DFT results

crystal  symmetry  case  theory  closest Br-W contact [angstrom]  closest Br-C contact [angstrom]  off-centre distance of bromine from the closest ideal carbon site (vacated) [angstrom]
tungsten carbide (WC)  P6̄m2, hexagonal  Brᵢ defect, lowest-energy site, Br kicks out C and occupies its site, Br coordinated by 6 W and 9 C, host C displaced off-lattice  DFT (r2SCAN)  2.38  2.82  0.07